formula; case; theory; remark; result
amorphous Ga-Zn oxide (Ga:Zn = 2:1); O atom (neighbours Ga at 1.84 Å (which has 4 O), Ga at 1.86 Å (4 O), Ga at 1.89 Å (5 O)), defect-free, quenched sample 3, 1 eV broadening, energy scale calibrated to ZnO's measured peak; LAK with a full core hole on r2SCAN geometries; "such values missed their lab check; a learned potential made the glass"; "oxygen K-edge XAS onset (0.25 Mb cross-section threshold) 533.28 eV; centroid energy of the O K-edge absorption spectrum between 528 and 548 eV 538.76 eV; O K-edge XAS peak position (only peak) 537.4 eV"
underdense amorphous InGaZnO₄ of density 5.53 g/cm³; "O atom (of a hydroxyl; neighbours In at 2.06 Å (which has 5 O), In at 2.10 Å (6 O); H at 0.988 Å; 0.99 Å from the defect) at interstitial H (charge +1; as a hydroxyl; nearest metals In at 2.6 Å, In at 2.6 Å, Ga at 2.8 Å, Zn at 3.1 Å and In at 3.1 Å), 1 eV broadening, energies calibrated against the measured ZnO peak"; LAK with a full core hole on r2SCAN geometries; "such values missed their lab check; a learned potential made the glass; includes a lasting rearrangement of the glass"; "oxygen K-edge XAS onset (0.25 Mb cross-section threshold) 533.01 eV; centroid energy of the O K-edge absorption spectrum between 528 and 548 eV 539.41 eV; 1st peak energy in O K-XANES (of 5 peaks) 535.2 eV; energy of the 2nd of 5 maxima in the oxygen K-edge X-ray absorption spectrum 537.3 eV; O K-edge photoabsorption peak location (no. 3 of 5) 539.3 eV; energy of the 4th of 5 peaks in the oxygen K-edge X-ray absorption spectrum 543.6 eV"
amorphous oxide with a metal composition of In:Ga:Zn = 3:2:1; O atom (neighbours Zn at 1.94 Å (which has 4 O), In at 2.09 Å (5 O), In at 2.10 Å (5 O)), pristine structure from quench run 2, 1 eV line broadening, absolute energy scale set by the measured peak of ZnO; r2SCAN with a full core hole; "such values missed their lab check; a learned potential made the glass"; "oxygen K-edge XAS onset (0.25 Mb cross-section threshold) 531.37 eV; centroid energy of the O K-edge absorption spectrum between 528 and 548 eV 538.21 eV; 1st peak energy in O K-XANES (of 4 peaks) 533.3 eV; energy of the 2nd of 4 maxima in the oxygen K-edge X-ray absorption spectrum 535.5 eV; O K-edge photoabsorption peak location (no. 3 of 4) 538.0 eV; energy of the 4th of 4 peaks in the oxygen K-edge X-ray absorption spectrum 544.6 eV"
amorphous In-Ga-Zn oxide (In:Ga:Zn = 1:4:1); "O atom (neighbours Ga at 1.85 Å (which has 4 O), Ga at 1.91 Å (5 O), Ga at 2.05 Å (5 O); 2.34 Å from the defect) at an O vacancy (charge +2; the missing O was bonded to 1 In and 2 Ga; nearest metals Ga at 2.1 Å, Ga at 2.3 Å, Ga at 2.5 Å, In at 2.9 Å and Ga at 2.9 Å), 1 eV broadening, energy scale calibrated to ZnO's measured peak"; LAK with a full core hole on r2SCAN geometries; "such values missed their lab check; a learned potential made the glass"; "oxygen K-edge XAS onset (0.25 Mb cross-section threshold) 532.25 eV; centroid energy of the O K-edge absorption spectrum between 528 and 548 eV 538.76 eV; 1st peak energy in O K-XANES (of 3 peaks) 534.2 eV; energy of the 2nd of 3 maxima in the oxygen K-edge X-ray absorption spectrum 538.1 eV; O K-edge photoabsorption peak location (no. 3 of 3) 540.4 eV"
amorphous In-Zn-O with In:Zn = 1:2; O atom (neighbours Zn at 2.05 Å (which has 5 O), Zn at 2.08 Å (4 O), Zn at 2.09 Å (4 O), Zn at 2.11 Å (5 O), Zn at 2.36 Å (6 O)), pristine structure from quench run 3, 1 eV line broadening, absolute energy scale set by the measured peak of ZnO; LAK with a full core hole on r2SCAN geometries; "such values missed their lab check; a learned potential made the glass"; "oxygen K-edge XAS onset (0.25 Mb cross-section threshold) 531.70 eV; centroid energy of the O K-edge absorption spectrum between 528 and 548 eV 538.17 eV; 1st peak energy in O K-XANES (of 3 peaks) 533.8 eV; energy of the 2nd of 3 maxima in the oxygen K-edge X-ray absorption spectrum 540.0 eV; O K-edge photoabsorption peak location (no. 3 of 3) 546.6 eV"
amorphous In-Zn-O with In:Zn = 2:1; O atom (neighbours Zn at 1.92 Å (which has 4 O), Zn at 2.02 Å (5 O), In at 2.15 Å (5 O), In at 2.23 Å (6 O)), pristine structure from quench run 7, 1 eV line broadening, absolute energy scale set by the measured peak of ZnO; r2SCAN with a full core hole; "such values missed their lab check; a learned potential made the glass"; "oxygen K-edge XAS onset (0.25 Mb cross-section threshold) 531.84 eV; centroid energy of the O K-edge absorption spectrum between 528 and 548 eV 538.48 eV; 1st peak energy in O K-XANES (of 5 peaks) 533.2 eV; energy of the 2nd of 5 maxima in the oxygen K-edge X-ray absorption spectrum 534.9 eV; O K-edge photoabsorption peak location (no. 3 of 5) 537.6 eV; energy of the 4th of 5 peaks in the oxygen K-edge X-ray absorption spectrum 538.8 eV"
amorphous In-Zn-O with In:Zn = 5:1; O atom (neighbours Zn at 2.05 Å (which has 4 O), In at 2.09 Å (6 O), In at 2.09 Å (6 O), In at 2.19 Å (6 O)), pristine structure from quench run 2, 1 eV line broadening, absolute energy scale set by the measured peak of ZnO; r2SCAN with half a core hole; "such values missed their lab check; a learned potential made the glass"; "oxygen K-edge XAS onset (0.25 Mb cross-section threshold) 531.60 eV; centroid energy of the O K-edge absorption spectrum between 528 and 548 eV 538.91 eV; 1st peak energy in O K-XANES (of 3 peaks) 533.2 eV; energy of the 2nd of 3 maxima in the oxygen K-edge X-ray absorption spectrum 536.8 eV; O K-edge photoabsorption peak location (no. 3 of 3) 540.7 eV"
amorphous oxide with a metal composition of In:Ga:Zn = 2:3:1; "O atom (neighbours Ga at 1.80 Å (which has 5 O), In at 2.03 Å (6 O), In at 2.11 Å (6 O); 3.92 Å from the defect) at an O vacancy (charge 0; the missing O was bonded to 1 In, 1 Ga and 2 Zn; nearest metals Ga at 1.3 Å, Zn at 1.8 Å, Zn at 1.9 Å, In at 2.4 Å and In at 3.3 Å), 1 eV broadening, energies calibrated against the measured ZnO peak"; r2SCAN with half a core hole; "such values missed their lab check; a learned potential made the glass"; "oxygen K-edge XAS onset (0.25 Mb cross-section threshold) 532.11 eV; centroid energy of the O K-edge absorption spectrum between 528 and 548 eV 539.28 eV; 1st peak energy in O K-XANES (of 2 peaks) 539.1 eV; energy of the 2nd of 2 maxima in the oxygen K-edge X-ray absorption spectrum 546.2 eV"